Computed values

Calculations on AlVO4 (aluminium vanadate) (P-1) with r²SCAN yield a lattice thermal conductivity along the a axis at 300 K from the Boltzmann transport equation with r2SCAN of 8.56 W/mK, a BTE-calculated b-direction phonon thermal conductivity κ_ph at 300 K in r2SCAN of 8.21 W/mK, a c-axis lattice thermal conductivity at 300 K from the Boltzmann transport equation with r2SCAN of 7.16 W/mK, a mean free path above which phonons carry half of the heat at 300 K (Boltzmann transport, r²SCAN) of 71.9 nm, a lattice contribution to the thermal conductivity at 300 K (directional average, single isotope per element, r2SCAN + BTE) of 8.08 W/mK and a 4-phonon to total scattering rate ratio for heat-carrying modes (phonon BTE, r2SCAN, 300 K) of 6.9 %. Calculations on Mg3ZnS4 (P-43m) with r²SCAN yield a lattice thermal conductivity along the a axis at 300 K from the Boltzmann transport equation with r2SCAN of 17.73 W/mK, a BTE-calculated b-direction phonon thermal conductivity κ_ph at 300 K in r2SCAN of 17.73 W/mK, a c-axis lattice thermal conductivity at 300 K from the Boltzmann transport equation with r2SCAN of 17.73 W/mK, a mean free path above which phonons carry half of the heat at 300 K (Boltzmann transport, r²SCAN) of 70.3 nm, a lattice contribution to the thermal conductivity at 300 K (directional average, single isotope per element, r2SCAN + BTE) of 18.67 W/mK and a 4-phonon to total scattering rate ratio for heat-carrying modes (phonon BTE, r2SCAN, 300 K) of 8.9 %. With r²SCAN, we obtain for PbCu2O2 (C2/c) a lattice thermal conductivity along the a axis at 300 K from the Boltzmann transport equation with r2SCAN of 3.34 W/mK, a BTE-calculated b-direction phonon thermal conductivity κ_ph at 300 K in r2SCAN of 2.54 W/mK, a c-axis lattice thermal conductivity at 300 K from the Boltzmann transport equation with r2SCAN of 3.22 W/mK, a mean free path above which phonons carry half of the heat at 300 K (Boltzmann transport, r²SCAN) of 19.1 nm, a lattice contribution to the thermal conductivity at 300 K (directional average, single isotope per element, r2SCAN + BTE) of 2.85 W/mK and a 4-phonon to total scattering rate ratio for heat-carrying modes (phonon BTE, r2SCAN, 300 K) of 21.9 %. Calculations on In2Ge2O7 (indium germanate) (Fd-3m) with r²SCAN yield a lattice thermal conductivity along the a axis at 300 K from the Boltzmann transport equation with r2SCAN of 2.62 W/mK, a BTE-calculated b-direction phonon thermal conductivity κ_ph at 300 K in r2SCAN of 2.62 W/mK, a c-axis lattice thermal conductivity at 300 K from the Boltzmann transport equation with r2SCAN of 2.62 W/mK, a mean free path above which phonons carry half of the heat at 300 K (Boltzmann transport, r²SCAN) of 6.6 nm, a lattice contribution to the thermal conductivity at 300 K (directional average, single isotope per element, r2SCAN + BTE) of 2.63 W/mK and a 4-phonon to total scattering rate ratio for heat-carrying modes (phonon BTE, r2SCAN, 300 K) of 18.0 %. Calculations on Zn3InGaO6 (R3m) with r²SCAN yield a lattice thermal conductivity along the a axis at 300 K from the Boltzmann transport equation with r2SCAN of 27.76 W/mK, a BTE-calculated b-direction phonon thermal conductivity κ_ph at 300 K in r2SCAN of 27.76 W/mK, a c-axis lattice thermal conductivity at 300 K from the Boltzmann transport equation with r2SCAN of 14.24 W/mK, a mean free path above which phonons carry half of the heat at 300 K (Boltzmann transport, r²SCAN) of 125.7 nm, a lattice contribution to the thermal conductivity at 300 K (directional average, single isotope per element, r2SCAN + BTE) of 24.20 W/mK and a 4-phonon to total scattering rate ratio for heat-carrying modes (phonon BTE, r2SCAN, 300 K) of 7.3 %. Calculations on Li2HgGeO4 (I-42m) with r2SCAN+rVV10 yield a lattice thermal conductivity along the a axis at 300 K from the Boltzmann transport equation with r2SCAN of 4.60 W/mK, a BTE-calculated b-direction phonon thermal conductivity κ_ph at 300 K in r2SCAN of 4.60 W/mK, a c-axis lattice thermal conductivity at 300 K from the Boltzmann transport equation with r2SCAN of 3.53 W/mK, a mean free path above which phonons carry half of the heat at 300 K (Boltzmann transport, r²SCAN) of 12.7 nm, a lattice contribution to the thermal conductivity at 300 K (directional average, single isotope per element, r2SCAN + BTE) of 4.31 W/mK and a 4-phonon to total scattering rate ratio for heat-carrying modes (phonon BTE, r2SCAN, 300 K) of 17.3 %. Calculations on Zr3Al2O (P4132) with r²SCAN (remark: without scattering by electrons; metallic, and in good metals electrons carry most of the heat; the lattice part leaves out scattering by electrons, so may be too high) yield a lattice thermal conductivity along the a axis at 300 K from the Boltzmann transport equation with r2SCAN of 9.90 W/mK, a BTE-calculated b-direction phonon thermal conductivity κ_ph at 300 K in r2SCAN of 9.90 W/mK, a c-axis lattice thermal conductivity at 300 K from the Boltzmann transport equation with r2SCAN of 9.90 W/mK, a lattice contribution to the thermal conductivity at 300 K (directional average, single isotope per element, r2SCAN + BTE) of 10.23 W/mK and a lattice thermal conductivity along the most conductive direction at 300 K (BTE, r2SCAN) of 9.90 W/mK. Calculations on scheelite zirconium germanate with r²SCAN yield a lattice thermal conductivity along the a axis at 300 K from the Boltzmann transport equation with r2SCAN of 15.15 W/mK, a BTE-calculated b-direction phonon thermal conductivity κ_ph at 300 K in r2SCAN of 15.15 W/mK, a c-axis lattice thermal conductivity at 300 K from the Boltzmann transport equation with r2SCAN of 9.52 W/mK, a mean free path above which phonons carry half of the heat at 300 K (Boltzmann transport, r²SCAN) of 33.7 nm, a lattice contribution to the thermal conductivity at 300 K (directional average, single isotope per element, r2SCAN + BTE) of 13.57 W/mK and a 4-phonon to total scattering rate ratio for heat-carrying modes (phonon BTE, r2SCAN, 300 K) of 1.9 %. Calculations on AgAuO2 (P21/c) with r²SCAN yield a lattice thermal conductivity along the a axis at 300 K from the Boltzmann transport equation with r2SCAN of 5.78 W/mK, a BTE-calculated b-direction phonon thermal conductivity κ_ph at 300 K in r2SCAN of 5.65 W/mK, a c-axis lattice thermal conductivity at 300 K from the Boltzmann transport equation with r2SCAN of 8.99 W/mK, a mean free path above which phonons carry half of the heat at 300 K (Boltzmann transport, r²SCAN) of 13.4 nm, a lattice contribution to the thermal conductivity at 300 K (directional average, single isotope per element, r2SCAN + BTE) of 6.78 W/mK and a 4-phonon to total scattering rate ratio for heat-carrying modes (phonon BTE, r2SCAN, 300 K) of 19.3 %. Calculations on Tl2Cu2ZrTe4 (C222) with r2SCAN+rVV10 yield a lattice thermal conductivity along the a axis at 300 K from the Boltzmann transport equation with r2SCAN of 0.39 W/mK, a BTE-calculated b-direction phonon thermal conductivity κ_ph at 300 K in r2SCAN of 0.20 W/mK, a c-axis lattice thermal conductivity at 300 K from the Boltzmann transport equation with r2SCAN of 0.35 W/mK, a mean free path above which phonons carry half of the heat at 300 K (Boltzmann transport, r²SCAN) of 2.3 nm, a lattice contribution to the thermal conductivity at 300 K (directional average, single isotope per element, r2SCAN + BTE) of 0.32 W/mK and a 4-phonon to total scattering rate ratio for heat-carrying modes (phonon BTE, r2SCAN, 300 K) of 31.2 %. With r²SCAN, we obtain for KSi (potassium silicide) (I41/acd) a lattice thermal conductivity along the a axis at 300 K from the Boltzmann transport equation with r2SCAN of 0.69 W/mK, a BTE-calculated b-direction phonon thermal conductivity κ_ph at 300 K in r2SCAN of 0.69 W/mK, a c-axis lattice thermal conductivity at 300 K from the Boltzmann transport equation with r2SCAN of 0.59 W/mK, a mean free path above which phonons carry half of the heat at 300 K (Boltzmann transport, r²SCAN) of 10.2 nm, a lattice contribution to the thermal conductivity at 300 K (directional average, single isotope per element, r2SCAN + BTE) of 0.66 W/mK and a 4-phonon to total scattering rate ratio for heat-carrying modes (phonon BTE, r2SCAN, 300 K) of 10.5 %. With r2SCAN+rVV10, we obtain for Mg3SbN (Pm-3m) a lattice thermal conductivity along the a axis at 300 K from the Boltzmann transport equation with r2SCAN of 9.13 W/mK, a BTE-calculated b-direction phonon thermal conductivity κ_ph at 300 K in r2SCAN of 9.13 W/mK, a c-axis lattice thermal conductivity at 300 K from the Boltzmann transport equation with r2SCAN of 9.13 W/mK, a mean free path above which phonons carry half of the heat at 300 K (Boltzmann transport, r²SCAN) of 21.7 nm, a lattice contribution to the thermal conductivity at 300 K (directional average, single isotope per element, r2SCAN + BTE) of 9.39 W/mK and a 4-phonon to total scattering rate ratio for heat-carrying modes (phonon BTE, r2SCAN, 300 K) of 9.2 %. With r²SCAN, we obtain for schiavinatoite (NbBO4) a lattice thermal conductivity along the a axis at 300 K from the Boltzmann transport equation with r2SCAN of 34.53 W/mK, a BTE-calculated b-direction phonon thermal conductivity κ_ph at 300 K in r2SCAN of 34.53 W/mK, a c-axis lattice thermal conductivity at 300 K from the Boltzmann transport equation with r2SCAN of 46.15 W/mK, a mean free path above which phonons carry half of the heat at 300 K (Boltzmann transport, r²SCAN) of 109.0 nm, a lattice contribution to the thermal conductivity at 300 K (directional average, single isotope per element, r2SCAN + BTE) of 38.58 W/mK and a 4-phonon to total scattering rate ratio for heat-carrying modes (phonon BTE, r2SCAN, 300 K) of 2.4 %. Calculations on GaSbS4 (P2/m) with r2SCAN+rVV10 yield a lattice thermal conductivity along the a axis at 300 K from the Boltzmann transport equation with r2SCAN of 7.10 W/mK, a BTE-calculated b-direction phonon thermal conductivity κ_ph at 300 K in r2SCAN of 8.51 W/mK, a c-axis lattice thermal conductivity at 300 K from the Boltzmann transport equation with r2SCAN of 1.92 W/mK, a mean free path above which phonons carry half of the heat at 300 K (Boltzmann transport, r²SCAN) of 40.3 nm, a lattice contribution to the thermal conductivity at 300 K (directional average, single isotope per element, r2SCAN + BTE) of 5.86 W/mK and a 4-phonon to total scattering rate ratio for heat-carrying modes (phonon BTE, r2SCAN, 300 K) of 5.0 %. Calculations on Mg4Te3Se (P-4m2) with r2SCAN+rVV10 yield a lattice thermal conductivity along the a axis at 300 K from the Boltzmann transport equation with r2SCAN of 10.69 W/mK, a BTE-calculated b-direction phonon thermal conductivity κ_ph at 300 K in r2SCAN of 10.69 W/mK, a c-axis lattice thermal conductivity at 300 K from the Boltzmann transport equation with r2SCAN of 8.67 W/mK, a mean free path above which phonons carry half of the heat at 300 K (Boltzmann transport, r²SCAN) of 93.8 nm, a lattice contribution to the thermal conductivity at 300 K (directional average, single isotope per element, r2SCAN + BTE) of 10.50 W/mK and a 4-phonon to total scattering rate ratio for heat-carrying modes (phonon BTE, r2SCAN, 300 K) of 16.0 %. Calculations on Tl2HgSnTe4 (I-42m) with r2SCAN+rVV10 yield a lattice thermal conductivity along the a axis at 300 K from the Boltzmann transport equation with r2SCAN of 0.24 W/mK, a BTE-calculated b-direction phonon thermal conductivity κ_ph at 300 K in r2SCAN of 0.24 W/mK, a c-axis lattice thermal conductivity at 300 K from the Boltzmann transport equation with r2SCAN of 0.43 W/mK, a mean free path above which phonons carry half of the heat at 300 K (Boltzmann transport, r²SCAN) of 9.3 nm, a lattice contribution to the thermal conductivity at 300 K (directional average, single isotope per element, r2SCAN + BTE) of 0.30 W/mK and a 4-phonon to total scattering rate ratio for heat-carrying modes (phonon BTE, r2SCAN, 300 K) of 28.0 %. Calculations on SrSnI4 (C2/m) with r2SCAN+rVV10 yield a lattice thermal conductivity along the a axis at 300 K from the Boltzmann transport equation with r2SCAN of 0.43 W/mK, a BTE-calculated b-direction phonon thermal conductivity κ_ph at 300 K in r2SCAN of 0.94 W/mK, a c-axis lattice thermal conductivity at 300 K from the Boltzmann transport equation with r2SCAN of 0.76 W/mK, a mean free path above which phonons carry half of the heat at 300 K (Boltzmann transport, r²SCAN) of 8.3 nm, a lattice contribution to the thermal conductivity at 300 K (directional average, single isotope per element, r2SCAN + BTE) of 0.68 W/mK and a 4-phonon to total scattering rate ratio for heat-carrying modes (phonon BTE, r2SCAN, 300 K) of 20.5 %. Calculations on thallium indium disulfide-III with r2SCAN+rVV10 yield a lattice thermal conductivity along the a axis at 300 K from the Boltzmann transport equation with r2SCAN of 1.83 W/mK, a BTE-calculated b-direction phonon thermal conductivity κ_ph at 300 K in r2SCAN of 1.83 W/mK, a c-axis lattice thermal conductivity at 300 K from the Boltzmann transport equation with r2SCAN of 1.30 W/mK, a mean free path above which phonons carry half of the heat at 300 K (Boltzmann transport, r²SCAN) of 7.9 nm, a lattice contribution to the thermal conductivity at 300 K (directional average, single isotope per element, r2SCAN + BTE) of 1.66 W/mK and a 4-phonon to total scattering rate ratio for heat-carrying modes (phonon BTE, r2SCAN, 300 K) of 14.4 %. With r2SCAN+rVV10, we obtain for RhSnS (P21/c) a lattice thermal conductivity along the a axis at 300 K from the Boltzmann transport equation with r2SCAN of 16.23 W/mK, a BTE-calculated b-direction phonon thermal conductivity κ_ph at 300 K in r2SCAN of 15.37 W/mK, a c-axis lattice thermal conductivity at 300 K from the Boltzmann transport equation with r2SCAN of 16.01 W/mK, a mean free path above which phonons carry half of the heat at 300 K (Boltzmann transport, r²SCAN) of 141.3 nm, a lattice contribution to the thermal conductivity at 300 K (directional average, single isotope per element, r2SCAN + BTE) of 16.10 W/mK and a 4-phonon to total scattering rate ratio for heat-carrying modes (phonon BTE, r2SCAN, 300 K) of 2.5 %. Calculations on Rb2InGe4As7 (Cm) with r2SCAN+rVV10 (remark: without scattering by electrons) yield a lattice thermal conductivity along the a axis at 300 K from the Boltzmann transport equation with r2SCAN of 0.38 W/mK, a BTE-calculated b-direction phonon thermal conductivity κ_ph at 300 K in r2SCAN of 3.28 W/mK, a c-axis lattice thermal conductivity at 300 K from the Boltzmann transport equation with r2SCAN of 0.94 W/mK, a lattice contribution to the thermal conductivity at 300 K (directional average, single isotope per element, r2SCAN + BTE) of 1.56 W/mK and a lattice thermal conductivity along the most conductive direction at 300 K (BTE, r2SCAN) of 3.28 W/mK. With r²SCAN, we obtain for Zn2GaO2N (Cmc21) a lattice thermal conductivity along the a axis at 300 K from the Boltzmann transport equation with r2SCAN of 33.18 W/mK, a BTE-calculated b-direction phonon thermal conductivity κ_ph at 300 K in r2SCAN of 37.37 W/mK, a c-axis lattice thermal conductivity at 300 K from the Boltzmann transport equation with r2SCAN of 40.19 W/mK, a mean free path above which phonons carry half of the heat at 300 K (Boltzmann transport, r²SCAN) of 208.5 nm, a lattice contribution to the thermal conductivity at 300 K (directional average, single isotope per element, r2SCAN + BTE) of 39.02 W/mK and a 4-phonon to total scattering rate ratio for heat-carrying modes (phonon BTE, r2SCAN, 300 K) of 7.4 %. With r²SCAN, we obtain for Li2HgSnTe4 (I-42m) a lattice thermal conductivity along the a axis at 300 K from the Boltzmann transport equation with r2SCAN of 1.87 W/mK, a BTE-calculated b-direction phonon thermal conductivity κ_ph at 300 K in r2SCAN of 1.87 W/mK, a c-axis lattice thermal conductivity at 300 K from the Boltzmann transport equation with r2SCAN of 1.14 W/mK, a mean free path above which phonons carry half of the heat at 300 K (Boltzmann transport, r²SCAN) of 57.6 nm, a lattice contribution to the thermal conductivity at 300 K (directional average, single isotope per element, r2SCAN + BTE) of 1.65 W/mK and a 4-phonon to total scattering rate ratio for heat-carrying modes (phonon BTE, r2SCAN, 300 K) of 26.3 %. With r²SCAN, we obtain for Gd3YO6 (R-3) (remark: without scattering by spins) a lattice thermal conductivity along the a axis at 300 K from the Boltzmann transport equation with r2SCAN of 10.47 W/mK, a BTE-calculated b-direction phonon thermal conductivity κ_ph at 300 K in r2SCAN of 10.47 W/mK, a c-axis lattice thermal conductivity at 300 K from the Boltzmann transport equation with r2SCAN of 9.54 W/mK, a lattice contribution to the thermal conductivity at 300 K (directional average, single isotope per element, r2SCAN + BTE) of 10.22 W/mK and a lattice thermal conductivity along the most conductive direction at 300 K (BTE, r2SCAN) of 10.47 W/mK. Calculations on CdRh2S4 (Fd-3m) with r²SCAN yield a lattice thermal conductivity along the a axis at 300 K from the Boltzmann transport equation with r2SCAN of 17.61 W/mK, a BTE-calculated b-direction phonon thermal conductivity κ_ph at 300 K in r2SCAN of 17.61 W/mK, a c-axis lattice thermal conductivity at 300 K from the Boltzmann transport equation with r2SCAN of 17.61 W/mK, a mean free path above which phonons carry half of the heat at 300 K (Boltzmann transport, r²SCAN) of 133.2 nm, a lattice contribution to the thermal conductivity at 300 K (directional average, single isotope per element, r2SCAN + BTE) of 18.05 W/mK and a 4-phonon to total scattering rate ratio for heat-carrying modes (phonon BTE, r2SCAN, 300 K) of 6.0 %.